First-principles data

r2SCAN run on orthorhombic HfO3Rb2 [Cmcm] finished: cell volume per atom = 19 A^3/atom
Boltzmann equation in r2SCAN run on AgAuO2 [C2/m], temperature: 300 finished: average κ_L (r2SCAN, 300 K) = 10.07 W/(m K), lattice contribution to the thermal conductivity along the least conducting axis at 300 K, calculated by solving the BTE with the r²SCAN functional = 0.81 W/(m K), κ_L,max/κ_L,min at 300 K (r2SCAN, BTE) = 28.69, average phonon broadening relative to mode frequency at 300 K from the BTE with the r2SCAN functional = 2.86 %, r2SCAN BTE coherent share of κ_lat at 300 K = 1.45 %
a photodiode's simulation (drift-diffusion, with HSE06's gap and carriers and r2SCAN+rVV10's spectrum) run on cubic ordered Mg0.25Cd0.75Se [P-43m] finished: bandwidth-efficiency product (BEP) = 0.00 GHz, QE at 850 nm = 0.00 %
HSE06 run on orthorhombic ordered InSb0.75P0.25 [Pmm2] finished: E_form = -0.2 eV/atom
Boltzmann equation in r2SCAN+U run on orthorhombic Cu2NiO6Te [Ibca], temperature: 300 finished: r2SCAN+U BTE mode-averaged phonon linewidth normalized by frequency at 300 K = 6.64 %, relative contribution of phonon coherences to the lattice thermal conductivity at 300 K (BTE, r2SCAN+U) = 39.79 %
r2SCAN+rVV10 with independent particles and HSE06's gap, at long wavelengths run on trigonal AgCl6IrK2 [P-3m1] finished: IPA birefringence Δn(0) in the static limit = 0.042, independent-particle refractive index in the long-wavelength limit = 1.81
r2SCAN, from the optical spectrum run on TlNbS2 [P-6m2] finished: intraband plasma energy ħω_p = 2.06 eV
r2SCAN run on YAG (Al5O12Y3) finished: bulk modulus B = 187 GPa; vs experiment: bulk modulus 187 GPa (garnet, single crystal, from measured elastic constants, Brillouin scattering)
PBEsol run on tetragonal Er2Ni2Sn [P4/mbm] finished: cell volume per atom = 19 A^3/atom
r2SCAN run on NaRa3Ti5Ta3O21 [Cmc21] finished: cell volume per atom = 13 A^3/atom
HSE06 run on orthorhombic MgN6 [Fddd] finished: magnetic moment = 0.0 μB per atom
r2SCAN run on rhombohedral LiSmTe2 [R-3m] finished: density = 5.70 g/cc, energy relative to competing phases = -25 meV atom⁻¹